bare Cu(100), ordered monolayer of the phosphonic acid C6H7O3P (R-PO(OH)2 → RPO3H* + ½ H2, R = phenyl) by BEEF-vdW on rev-vdW-DF2 geometries (remark: not checked against measurements; a small difference, which magnifies errors) -> reaction energy per additional molecule as coverage goes from 3.94 to 4.51 nm⁻² (negative if favourable) -0.5 eV
bare α-Al2O3(0001) slab, ordered monolayer of the sulfonic acid C18H38O3S (R-SO3H → RSO3* + H*, R = octadecyl, H* on a surface anion) by r2SCAN+rVV10 on rev-vdW-DF2 geometries (remark: not checked against measurements; a small difference, which magnifies errors) -> reaction energy per additional molecule as coverage goes from 2.56 to 3.41 nm⁻² (negative if favourable) -5.0 eV, reaction energy per additional molecule as coverage goes from 3.41 to 5.11 nm⁻² (negative if favourable) -2.7 eV
pristine (110) facet of W, ordered monolayer of the carboxylic acid C13H26O2 (R-COOH → RCOO* + ½ H2, R = dodecyl) by BEEF-vdW on rev-vdW-DF2 geometries (remark: not checked against measurements; a small difference, which magnifies errors; at one density or more, a carboxylate has bent over, and binds through its carbon too; at one density or more, a packing with broken molecules is lower, so the layer may not last) -> reaction energy per additional molecule as coverage goes from 3.54 to 4.04 nm⁻² (negative if favourable) -4.1 eV
unmodified HfO2(-111) in the monoclinic phase, ordered monolayer of the phosphonic acid C18H39O3P (R-PO(OH)2 → RPO3H* + H*, R = octadecyl, H* on a surface anion) by optB88-vdW on rev-vdW-DF2 geometries (remark: not checked against measurements; a small difference, which magnifies errors; at one density or more, a proton has passed between the heads, so the equation gives their average form; at one density or more, protons moved, so the layer isn't quite the equation's product) -> reaction energy per additional molecule as coverage goes from 2.29 to 4.58 nm⁻² (negative if favourable) -3.9 eV
clean (0001) surface of ruthenium, inhibitor layer of hexanethiol (bound by HexSH → C6H13S* + ½ H2), 1.57 nm² cell by RPBE//r2SCAN+rVV10 (remark: r2SCAN+rVV10 missed its lab check on layers' densities and losses) -> reaction energy per molecule for raising the grafting density from 3.8 to 4.4 nm⁻² -0.07 eV, reaction energy per molecule for raising the grafting density from 4.4 to 5.1 nm⁻² 0.33 eV, reaction energy per molecule for raising the grafting density from 5.1 to 5.7 nm⁻² -0.63 eV, reaction energy per molecule for raising the grafting density from 5.7 to 6.3 nm⁻² 4.77 eV
pristine (110) facet of Mo, ordered monolayer of the amine C4H11N (R-NH2 → RNH2*, R = butyl) by optB88-vdW on rev-vdW-DF2 geometries (remark: not checked against measurements; a small difference, which magnifies errors) -> reaction energy per additional molecule as coverage goes from 3.58 to 4.09 nm⁻² (negative if favourable) -0.8 eV, reaction energy per additional molecule as coverage goes from 4.09 to 4.77 nm⁻² (negative if favourable) -1.4 eV
clean TiO2 anatase (101), ordered monolayer of the amine C4H11N (R-NH2 → RNH2*, R = butyl) by optB88-vdW on rev-vdW-DF2 geometries (remark: not checked against measurements; a small difference, which magnifies errors) -> reaction energy per additional molecule as coverage goes from 2.58 to 3.45 nm⁻² (negative if favourable) -1.6 eV, reaction energy per additional molecule as coverage goes from 3.45 to 5.17 nm⁻² (negative if favourable) -1.4 eV
OH-terminated amorphous SiO2 (4.1 OH nm⁻²), inhibitor layer of pyridine (bound by pyridine → pyridine*), 1.45 nm² cell by HSE06-D3(BJ)//r2SCAN+rVV10 (remark: r2SCAN+rVV10 missed its lab check on layers' densities and losses; one more molecule would fit; one patch of a glass that a learned potential made; the slab has a lower form; this layer may not form) -> reaction energy per molecule for raising the grafting density from 1.4 to 2.1 nm⁻² -0.77 eV, reaction energy per molecule for raising the grafting density from 2.1 to 2.8 nm⁻² -0.69 eV
pristine (111) facet of Au, ordered monolayer of the phosphonic acid C18H39O3P (R-PO(OH)2 → RPO3H* + ½ H2, R = octadecyl) by r2SCAN+rVV10 on rev-vdW-DF2 geometries (remark: not checked against measurements; without the herringbone reconstruction; a small difference, which magnifies errors) -> reaction energy per additional molecule as coverage goes from 3.43 to 3.92 nm⁻² (negative if favourable) -2.4 eV, reaction energy per additional molecule as coverage goes from 3.92 to 4.58 nm⁻² (negative if favourable) -2.5 eV
amorphous Si3N4 film surface with NH2 and NH site densities of 4.3 and 4.3 nm⁻², respectively, inhibitor layer of trichloro(propyl)silane (bound by Si(nPr)Cl3 + H* → SiC3H7Cl2* + HCl), 1.16 nm² cell by ωB97M-V//r2SCAN+rVV10 (remark: r2SCAN+rVV10 missed its lab check on layers' densities and losses; one patch of a glass that a learned potential made; sensitive to the site; the slab has a lower form) -> reaction energy per molecule for raising the grafting density from 0 to 0.9 nm⁻² -0.68 eV, reaction energy per molecule for raising the grafting density from 0.9 to 1.7 nm⁻² -0.44 eV, reaction energy per molecule for raising the grafting density from 1.7 to 2.6 nm⁻² -0.14 eV, reaction energy per molecule for raising the grafting density from 2.6 to 3.4 nm⁻² 0.45 eV
bare rutile SnO2(110), ordered monolayer of the phosphonic acid C18H39O3P (R-PO(OH)2 → RPO3H* + H*, R = octadecyl, H* on a surface anion) by BEEF-vdW on rev-vdW-DF2 geometries (remark: not checked against measurements; sensitive to the slab's thickness; a small difference, which magnifies errors; at one density or more, not every molecule is bonded to the surface; at one density or more, protons moved, so the layer isn't quite the equation's product; at one density or more, a proton has passed between the heads, so the equation gives their average form) -> reaction energy per additional molecule as coverage goes from 3.11 to 4.66 nm⁻² (negative if favourable) -1.5 eV
bare TiN(100), inhibitor layer of diethyl disulfide (bound by Et2S2 → 2 C2H5S*), 1.78 nm² cell by rev-vdW-DF2//r2SCAN+rVV10 (remark: r2SCAN+rVV10 missed its lab check on layers' densities and losses; its electronic state is in doubt) -> reaction energy per molecule for raising the grafting density from 2.2 to 2.8 nm⁻² -2.14 eV, reaction energy per molecule for raising the grafting density from 2.8 to 3.4 nm⁻² -0.23 eV